Computed values

| Compound | Space group | Theory | ħω_p [eV] | rms electron group velocity at EF [×10⁵ m/s] | ρ·λ [×10⁻¹⁶ Ω m²] | ωp,min [eV] | Maximum Drude plasma frequency [eV] | Product of bulk resistivity and mean free path (ρ0λ) along the optimal axis [×10⁻¹⁶ Ω m²] |
|---|---|---|---|---|---|---|---|---|
| Dy5Ni2In4 | Pbam | r²SCAN | 2.89 | 3.34 | 22.1 | 1.77 | 4.00 | 13.4 |
| Ni4BP | P4/mmm | r²SCAN | 5.63 | 5.06 | 8.95 | 5.18 | 6.44 | 6.59 |
| Pt₆Mg₅Y | P2/m, no. 10 | r²SCAN | 5.67 | 9.35 | 15.0 | 4.67 | 7.01 | 10.2 |
| Sn₃Au₄MgLa₂ | P4̄m2, no. 115 | r²SCAN | 4.12 | 6.63 | 20.6 | 3.87 | 4.24 | 18.2 |
| NbZn2 | P63/mmc | r²SCAN | 2.36 | 2.62 | 31.6 | 2.25 | 2.58 | 30.4 |
| ScCuGa2 | Cmcm | r²SCAN | 5.18 | 6.13 | 12.2 | 2.87 | 6.76 | 7.56 |
| ScIr6Al5 | Immm | r²SCAN | 3.38 | 6.24 | 30.7 | 3.23 | 3.56 | 26.1 |
| AgTiHf | P4/nmm, no. 129 | r²SCAN | 2.81 | 3.37 | 21.9 | 2.72 | 2.86 | 20.2 |